DFT results

formula, space group, system, theory, remark, result
rock-salt yttrium monoantimonide(110) slab, Fm-3m, 8.7 Å thick, rev-vdW-DF2, doubtful: it includes the strain energy of another functional's geometry, γ_surf 1.21 J m⁻²
zinc silicon nitride (ZnSiN2), R3m, "(11-20) face, 4.6 Å thick", HSE06@PBE, -, calculated minimum direct energy gap 2.650 eV
CuPt-ordered InP0.5As0.5(11-20) slab, R3m, 8.5 Å thick, PBEsol, -, ⟨dNN⟩ 2.550 angstrom; geometric slab thickness excluding atomic radii 7.080 angstrom; minimum distance between any two atoms 2.520 angstrom
PbSnSTe(11-20) slab, R3m, 6.6 Å thick, PBE, -, ionisation energy 4.45 eV
ordered Ni2Ge0.25Si0.75, Pm, "neutral Si vacancy (site 3 of 3), 24-site supercell, all Δμ = 0 relative to the elemental phases", SevenNet-0 (machine-learned potential), -, formation enthalpy 2.26 eV
TiTaRu2, P4/mmm, -, PBEsol, -, bulk modulus B 253 GPa
ε-iron monosilicide, -, "Mn at the Fe position, dopant: Mn, 25%", WC, -, cell spin magnetic moment 0.999 μB; largest single-site spin moment (m_max) 0.588 μB
ordered In0.5Al0.5P(100) slab, P-4m2, 6.0 Å thick, r2SCAN, -, EA 4.79 eV